A C atom (bonded to 3 H and C; 1.8 Å above the adsorbate-free surface's top heavy atom) of intact adsorbed GaEt3 on bare monoclinic HfO2(-111) (coverage 0.76 per nm²) was studied in r2SCAN ΔSCF on r2SCAN+rVV10 geometries (remark: its lab check passed, but had no case like this), where its core-level C 1s binding energy (from the vacuum level of the adsorbate-free surface, calibrated to one measured line) equals 289.72 eV.

The reaction HfCp(NMe2)3 → C11H22HfN3* + H* (by C-H scission; HfCp(NMe2)3 = (cyclopentadienyl)tris(dimethylamido)hafnium) at a full inhibitor layer of isopropanol (bound by iPrOH → C3H7O* + ½ H2; 4.0 per nm²) on clean W(110) (1.48 nm² cell, gas at 10 Pa) was studied in transition-state theory on optB88-vdW//r2SCAN+rVV10 (remark: not checked against measurements; assumes that the H is carried off; the top may be a constrained point on the way into the layer; with estimated vibrations), where its log10 of the net rate per site in s⁻¹, ignoring competing reactions (150 °C) equals -20.8, its log10 of the net rate per site in s⁻¹, ignoring competing reactions (250 °C) equals -18.2 and its log10 of the net rate per site in s⁻¹, ignoring competing reactions (350 °C) equals -16.4.

An oxygen–boron defect pair (O_As–B_Ga) in zincblende GaAs (in its lowest form at each charge) was studied in DFT-HSE06, where its lowest principal value of the elastic dipole (positive if it expands the crystal) (charge +1, Fermi level at the valence band top) equals -7.0 eV, its middle principal value of the elastic dipole (positive if it expands the crystal) (charge +1, Fermi level at the valence band top) equals -3.9 eV and its highest principal value of the elastic dipole (positive if it expands the crystal) (charge +1, Fermi level at the valence band top) equals 2.5 eV.

the elementary step SiHF₃* → SiHF₂* + F* on Si-terminated MoSi₂(101̄1) (hexagonal phase) was studied in rev-vdW-DF2 (remark: not checked against measurements; the surface itself rearranges; a pose with a barely broken bond is lower), where its reaction energy (each species adsorbed separately) equals -0.13 eV.

An O atom (bonded to 3 In and 1 Ga; 3.78 Å from the defect) at an O vacancy holding two H (charge +2; as one H on metal and a hydroxyl; the missing O was bonded to 3 In; nearest metals In at 1.8 Å, In at 2.2 Å, In at 2.3 Å, In at 3.7 Å and In at 3.7 Å) in amorphous indium gallium oxide with an atomic In:Ga ratio of 3:1 was studied in DFT-r2SCAN (remark: such values missed their lab check; a learned potential made the glass), where its quadrupole coupling C_Q of ¹⁷O equals 2.49 MHz and its field-gradient asymmetry η equals 0.20.

Within r2SCAN on HSE06 geometries, a manganese-for-zinc substitution in wurtzite ZnO (charge +2, spin 3/2, about Cs symmetry, nucleus: Zn with 4 O at 1.93 to 2.13 Å, 3.32 Å from the atom with the most spin, mean of 2 alike) (remark: the isotropic part lacks core polarization) is found to have an isotropic ⁶⁷Zn hyperfine coupling a of 2.87 MHz and an axial ⁶⁷Zn hyperfine coupling b (A∥ = a + 2b) of 0.23 MHz.

the gas-phase reaction TiCl3(OEt) → TiCl3 + OEt was studied in PBE0-D3(BJ) (remark: not checked against measurements), where its bond dissociation enthalpy at 298 K equals 376.4 kJ/mol and its reaction entropy at 298 K and 1 bar equals 177 J/(mol K).

Within DFT (LDA), polar Pca2₁ HfO₂ containing Al on 6.25% of cation sites together with compensating O-site vacancies on 1.56% of O sites (stress-free, one quasi-random Hf30Al2O63 cell, uniform polarization reversal through the tetragonal structure) (remark: the same calculation in r2SCAN+rVV10 missed its lab check; the tetragonal structure is distorted; real films switch at far lower fields) is found to have an intrinsic coercive field from the path's steepest slope (forward) of 12.5 MV/cm and an intrinsic coercive field from the path's steepest slope (backward) of 9.0 MV/cm.